Calculated properties

- rhombohedral NaLaTi2O6 [R3]: vdW-DF-C09 (remark: doubtful: it includes the strain energy of another functional's geometry) E_f -3.5 eV/atom
- LiCaScF6 [P-6]: GGA-PBEsol (remark: doubtful) harmonic mean of the directional hole effective masses 5.448 m_e